* rhombohedral CoSc$_{7}$Cl$_{12}$ (#148): DFT (r2SCAN) average Bader volume per Co atom 26.4 Å³, average Bader volume per Sc atom 11.1 Å³, average Bader volume per Cl atom 30.0 Å³
* rhombohedral Sr$_{2}$Pd$_{6}$BP (#166): DFT (r2SCAN) D(E$_{F}$) 0.47 per eV per atom
* monoclinic La$_{4}$Ru$_{3}$C$_{5}$ (#12): DFT (r2SCAN) atomic volume 18.2 Å3/atom
* cubic ScZrRuRh (#216): DFT (r2SCAN) rhodium 4d occupation number per atom 8.3, band center ε_4d − E$_{F}$ of occupied Rh states -3.25 eV
* rhombohedral Sc$_{2}$Cd$_{2}$C (#166): DFT (r2SCAN) D(E$_{F}$) 0.53 per eV per atom
* orthorhombic Li2CeSe2S (Cmmm): DFT (r2SCAN) conduction-band density-of-states effective mass 35 m0, 300 K effective density of conduction-band states N$_{C}$ 5.3e+21 cm⁻³, splitting between the lowest and second-lowest conduction bands 0.03 eV, hole effective mass 0.80 m0, valence-band density-of-states effective mass 1.5 m0, effective density of states in the valence band at room temperature 4.5e+19 cm⁻³
* C16H6O8Pb2 (C2/m): hybrid DFT (HSE06) calculated smallest direct band-gap energy E$_{g}$,dir 3.25 eV, calculated band gap including spin-orbit coupling 3.23 eV, calculated minimum direct band gap with spin-orbit coupling 3.23 eV
* rhombohedral Pt (#166): DFT (r2SCAN) resistivity–mean free path product along the worst axis 6.46 ×10⁻¹⁶ Ω m²
* monoclinic BaSe$_{2}$ (#15): r2SCAN + spin-orbit coupling valence-band spin splitting 0.00 meV, spin-splitting parameter α of the valence band 0.00 eV Å, spin splitting of the conduction band 0.00 meV, spin-splitting coefficient α$_{CB}$ 0.00 eV Å
* ScZr2Zn (P4mm): DFT (r2SCAN) unscreened plasma frequency 3.02 eV, Fermi velocity v$_{F}$ (rms) 2.85 ×10⁵ m/s, ρλ 17.4 ×10⁻¹⁶ Ω m², plasma frequency along the direction where it is lowest 1.85 eV, highest plasma frequency ω$_{p}$ in any direction 3.46 eV, product of resistivity and electron mean free path along the most favourable axis 13.6 ×10⁻¹⁶ Ω m²
* tetragonal Sr$_{3}$MnO$_{5}$ (#140): hybrid DFT (HSE06) maximum absolute local magnetic moment on Mn (atomic-sphere integration) 2.32 μ_B
* tetragonal TiRh$_{5}$Zn$_{4}$ (#123): DFT (r2SCAN) colour parameter L* 76, colour parameter a* -1, colour coordinate b* 1, CIELAB chroma C* 1